Calculations on Fr₂YbI₄ in I4/mmm, no. 139 with HSE06 hybrid DFT yield a computed bandgap of 3.04 eV.
With r2SCAN+rVV10, we obtain for Ca₃Bi₂O in Cmcm, no. 63 a computed bandgap of 0.00 eV.
Calculations on YScRuRh in F-43m with r2SCAN meta-GGA yield a computed bandgap of 0.00 eV.
With HSE06 hybrid DFT, we obtain for GaBi in Fmmm, no. 69 a computed bandgap of 0.00 eV.